tetragonal Ta-Rh-Pt-Mn compound TaRhPtMn (I-4m2)
functional: optB88-vdW
electronic DOS in a window of about ±0.4 eV centered on the Fermi energy: 0.735 states/eV per atom
maximum local spin moment: 2.612 Bohr magnetons

rhombohedral Zn7Se3Te4 (R3m)
functional: PET-MAD-S 1.6 (machine-learned potential)
elastic modulus C44: 23.76 GPa
polycrystalline Poisson's ratio ν (Hill average): 0.280
polycrystalline longitudinal sound velocity: 3.977 km/s
polycrystalline shear wave velocity: 2.198 km/s
Debye temperature derived from elastic moduli: 246.1 K

tetragonal Ti-Sn compound Ti3Sn (P4/mmm)
functional: N12
electronic DOS in a window of about ±0.2 eV centered on the Fermi energy: 1.516 states/eV per atom
Fermi velocity averaged over the Fermi surface: 1.826 10⁵ m/s

tetragonal Co-Ni-Cu compound CoNi2Cu (P4/mmm)
functional: DFT-LDA
electronic DOS in a window of about ±0.2 eV centered on the Fermi energy: 0.817 states/eV per atom
Fermi velocity averaged over the Fermi surface: 3.400 10⁵ m/s
spin polarization near EF: -56.97 %
maximum local spin moment: 1.632 Bohr magnetons

rhombohedral barium lanthanum sulfide Ba3La4S9 (R3)
functional: SevenNet-l3i5 (machine-learned potential)
formation energy from the elements: -2.12 eV per atom

monoclinic Sc-Nb-Pt-Ni compound ScNb2Pt6Ni3 (C2/m)
functional: GGA-PBEsol
polycrystalline longitudinal sound velocity: 4.999 km/s
polycrystalline shear wave velocity: 2.597 km/s
Debye temperature derived from elastic moduli: 355.8 K

hexagonal Sr-Pt-In compound SrPt3In2 (P6/mmm), on the lattice of SrPt3Al2
functional: HSE
theoretical E_gap: 0.00 eV

rhombohedral Zn3Mg2Se4Te (R3m)
functional: r²SCAN
electron effective mass: 0.15 m0

tetragonal Pt-Ru-Cu-Al compound PtRuCuAl (P42/mmc), on the lattice of PtAgCuAl
functional: r²SCAN
electronic DOS in a window of about ±0.2 eV centered on the Fermi energy: 1.254 states/eV per atom

Ba2Pt2Zn (R-3m)
functional: HSE
theoretical E_gap: 0.00 eV

tetragonal Ta-In-Al compound Ta2InAl (I-4m2)
functional: GGA-PBEsol
theoretical E_gap: 0.00 eV

cubic lanthanum copper germanide La2CuGe (Fm-3m)
functional: mBEEF
electronic DOS in a window of about ±0.2 eV centered on the Fermi energy: 0.904 states/eV per atom
Fermi velocity averaged over the Fermi surface: 2.704 10⁵ m/s

Mg2GaPN4 (Pmn21)
functional: r²SCAN
remark: doubtful
hole conductivity effective mass (directional harmonic mean): 1.569 m0

Ba3In2O6 (I4/mmm), +1% biaxial strain in the (110) plane
functional: r²SCAN
εs: 23.7

rhombohedral ZnNaSeH (R-3m), +0.75% biaxial strain in the (11-20) plane
functional: GGA-PBEsol
lowest optical-branch frequency at the BZ center (negative for an imaginary mode): 46.93 1/cm
mean high-frequency relative permittivity: 5.213
zero-frequency electronic refractive index (directional average): 2.283

tetragonal magnesium lithium tin telluride MgLi2SnTe4 (I-4)
functional: r²SCAN
remark: without LO-TO splitting
highest Γ-point phonon frequency: 316 1/cm